DFT results

Within r2SCAN+rVV10, the reaction N-H* + N-AlMe(OiPr)* → (N)2Al(OiPr)* + CH4 (later ligand exchange; following N-H* + AlMe2(OiPr) → N-AlMe(OiPr)* + CH4; the grafted Al is bonded to one N and two NH2 of the surface) on β-Si3N4(0001) surface with 6.0 NH2/nm² and 6.0 NH/nm² (1.50 nm² cell) (remark: other bonds change too) is found to have a saddle-point distance R(H···C) of the bond formed in the reaction of 1.39 Å, a saddle-point distance R(Al···N) of the bond formed in the reaction of 1.86 Å, a TS bond length of the scissile N-H bond of 1.35 Å, a TS bond length of the scissile Al-C bond of 2.14 Å and a lower bound on the imaginary frequency of the transition state of 1110 cm⁻¹.
RhF6* → RhF5* + F* on Rh(111) precovered with 9.9 O/nm² (1.01 nm² cell) was studied in harmonic transition-state theory on rev-vdW-DF2 (remark: this method missed its lab check on clean surfaces' barriers; the layer rearranges into a higher form than its reference, and a lower one may exist; the barrier may be too high, as the path starts above the reactants' lowest state; the search may have missed a lower arrangement of the layer; no saddle was found on the path; may be too fast, as any rise to the separated fragments isn't counted), where its log10 kf(200 °C) in s⁻¹ equals -0.9, its log10 kf(300 °C) in s⁻¹ equals 1.7 and its log10 kf(400 °C) in s⁻¹ equals 3.6.
HN(CH3)2 on the (101) face of Al/Cu-terminated θ-CuAl2 was studied in rev-vdW-DF2, where its change in zero-point energy upon adsorption equals 0.07 eV, its q_Bader(ads) equals -0.09 e, its ΔΦ upon adsorption (1 adsorbate per 1.41 nm²) equals -0.84 eV and its wavenumber of the stiffest harmonic adsorbate mode equals 3219 cm⁻¹.
Within DFT-r2SCAN, a Zn atom (neighbours O at 1.92, 2.00 and 2.05 Å; H at 1.69 Å; nearest metal Zn at 3.03 Å; 1.69 Å from the defect) at an O vacancy holding one H (charge +1; as H on metal; the missing O was bonded to 1 Ga and 3 Zn; nearest metals Zn at 1.8 Å, Zn at 1.8 Å, Zn at 2.2 Å, Ga at 2.7 Å and Zn at 3.3 Å) in a-InGaZnO (In:Ga:Zn = 1:1:2) (remark: such values missed their lab check; a learned potential made the glass; the sign means little, as η is near 1) is found to have an electric quadrupole interaction constant C_Q(⁶⁷Zn) of 12.8 MHz and an asymmetry parameter η of the electric field gradient tensor of 0.98.
Within DFT-HSE06, an Y–Zr defect pair (Y(Al)–Zr(Al)) in α-Al2O3 (in its lowest form at each charge) (remark: the supercell may bias an open shell's anisotropy; not checked against measurements) is found to have a lowest principal elastic dipole moment at charge 0 (positive sign: defect expands the lattice) of 30.1 eV, an intermediate eigenvalue of the elastic dipole tensor in charge state 0 (positive for lattice expansion) of 47.4 eV and a largest principal value of the elastic dipole tensor in charge state 0 (positive for lattice expansion) of 47.4 eV.
Within HISS, Be on Si's site next to Cl on C's site in 4H-SiC (P63mc) (on the hexagonal site of C and the quasi-cubic site of Si, net spin 1 μB at charge 0 and 0 μB at charge -1) (remark: depends on the cell's size; such values missed their lab check) is found to have a vertical absorption energy for exciting an electron from the defect at charge -1 to the conduction band of 1.06 eV and an Eem^vert (h⁺ capture, initial q = -1) of 2.62 eV.
GaMe3 adsorbed on GaN(10-10), with one OH on each top Ga and one H on each top N (coverage 1.01 per nm², intact) was studied in r2SCAN+rVV10, where its shortest Ga-O bond length between adsorbate and surface equals 2.07 Å and its largest change in d(Ga–C) from the free to the adsorbed molecule equals 0.043 Å.
The reaction LaBr3* → La vacancy + LaBr3(g) at a top La atom (originally bonded to 8 Cl) on (10-10)-oriented LaCl3 surface (1.96 nm² cell) was studied in r2SCAN+rVV10 (remark: not checked against measurements), where its ΔE_des of the etch product equals 4.95 eV.
Within PW6B95-D3(BJ)//ωB97X-D3(BJ), the gas-phase ligand exchange Al(CH3)2Cl + Si(CH3)3(N(CH3)2) → Al(N(CH3)2)(CH3)Cl + Si(CH3)4 (remark: not checked against measurements) is found to have an enthalpy barrier at 298 K with respect to the free reactants on the singlet potential energy surface of 45.1 kJ mol⁻¹.
A S–Ti defect pair (S(O)–Ti(Hf)) in m-HfO2 (charge -2, spin 1, on the O site with 3 Hf at a mean 2.08 Å, about C1 symmetry, nucleus: Hf with 6 O at 2.05 to 2.32 Å and 1 S at 2.36 Å, 4.42 Å from the atom with the most spin) was studied in DFT-HSE06 (remark: hardly checked against measurements for such a metal; the isotropic part lacks core polarization), where its Hf-177 isotropic HFCC equals 5.91 MHz and its ¹⁷⁷Hf anisotropic hyperfine parameter b (A∥ = a + 2b) equals 0.27 MHz.
Within harmonic transition-state theory on rev-vdW-DF2, the reaction Al(EtCp)(CH3)* → Al(CH3)* + (EtCp)* on Al-terminated Ni2Al3(10-11) (remark: this method missed its lab check on barriers) is found to have a log10 of the reverse rate constant in s⁻¹ at 300 °C, per site at unit coverages of 3.3.
Within DFT-PBEsol, Rh_6/α-cristobalite SiO2(101) with 4.9 single Si–OH groups per nm² (lowest form found, unreacted with the surface) (remark: the same calculation in r2SCAN+rVV10 missed its lab check; may include a change of the surface itself; the intact adatom is only metastable; rests on an intact structure that is metastable against reacting with the surface) is found to have an adatom detachment energy (one atom, final state an isolated adatom) of 2.86 eV.
Within PBE0-D3(BJ)//ωB97X-D3(BJ), the pre-reactive complex for the protonolysis reaction MoI4 + HCOOH → Mo(HCOO)I3 + HI in the gas phase (triplet) (remark: not checked against measurements) is found to have an enthalpy at 298 K with respect to the infinitely separated reactants of -45.8 kJ mol⁻¹.
A Si–vacancy defect pair (Si(Ga)–V(In)) in ZnGaInO4 (No. 10) (with its cations ordered, on the In site with 6 O neighbours at a mean 2.19 Å, net spin 2 μB at charge +2 and 1 μB at charge +1) was studied in DFT-r2SCAN (remark: the same atoms are lower as another defect), where its mass-weighted displacement ΔQ between charge states +2 and +1 equals 5.70 amu^½ Å and its peak atomic displacement for the +2/+1 charge-state pair equals 1.04 Å.
the third transition state in the aqueous cleavage of the Si-Si bond of SiH2F-SiH3 (a cluster model of silicon) by water (helped by H3PO4) (3 further explicit waters, etchant at 1 mol/L, associative path; at this point: 2 H transfers) was studied in ωB97M-V/SMD//B3LYP-D4, where its q_IAO(central Si) equals 1.43 e and its net atomic charge of the leaving Si from IAO population analysis equals -0.08 e.
Within r2SCAN+rVV10//rev-vdW-DF2, the surface reaction Pt(acetylacetonate)* + O* → Pt(CH3C(O)CHC(CH2)O)* + OH* on Pt(111) (acac: acetylacetonate) (remark: this method puts whole depositions too far uphill) is found to have an energy of reaction with all species adsorbed separately of -0.41 eV.